rev-vdW-DF2 predicts that the band of the bend of OH bonded to Si (the lower in wavenumber of 2 such; one mode per cell) at the reacting site before the step O-Ru(C5H5)* + H2O → O-Ru(OH)* + CpH (earlier: RuCp2 binds at O-H and loses Cp as CpH) on OH-terminated α-cristobalite SiO₂(101) with 4.9 single Si-OH groups per nm² (cell covering 1.6 square nanometres) (remark: such values missed their lab check in r2SCAN+rVV10) has a vibrational frequency in the harmonic approximation of 981 cm^-1.